First-principles data

Calculations on Mn$_3$Co$_{13}$ in Cmm2 with PBEsol (remark: doubtful) yield a density of states within about 0.4 eV of the Fermi level of 1.285 states/eV per atom, a spin polarisation near the Fermi level of -6.49 % and a largest spin moment on one atom of 1.518 μB. With r2SCAN+SOC, we obtain for Ta6CrOsRu4 in Immm a density of states within about 0.4 eV of the Fermi level of 0.817 states/eV per atom. With HSE06, we obtain for TaNi in Pmma a density of states within about 0.4 eV of the Fermi level of 0.623 states/eV per atom. Calculations on Sc$_6$TaO$_{12}$ in R-3 with r2SCAN yield a density of states within about 0.4 eV of the Fermi level of 0.574 states/eV per atom. With WC, we obtain for B$_4$Al$_3$NAs$_6$ in R3m a density of states within about 0.4 eV of the Fermi level of 0.075 states/eV per atom. With HSE06, we obtain for TaNiPd in Pmmn a density of states within about 0.4 eV of the Fermi level of 0.312 states/eV per atom. Calculations on MnAl$_2$Ga in P6$_3$/mmc (↑↓↑↓ spin order) with LDA yield a density of states within about 0.4 eV of the Fermi level of 0.852 states/eV per atom and a largest spin moment on one atom of 0.785 μB. With PBEsol, we obtain for tetragonal pentamolybdenum trisilicide in I4/mcm (+0.75% uniaxial deformation along [110]) a density of states within about 0.4 eV of the Fermi level of 0.652 states/eV per atom, an energy relative to the unstrained cell of 0.874 meV/atom and a uniaxial stress, positive in tension of 2.757 GPa.